Simulation summary

GaN (#186), WZ, [0001] tension, other σij = 0
functional: r²SCAN
transverse strain along [2-1-10] at 13.4% tensile strain: -1.3 %
transverse strain along [2-1-10] at 15% tensile strain: -1.2 %
transverse strain along [2-1-10] at 17.5% tensile strain: -0.8 %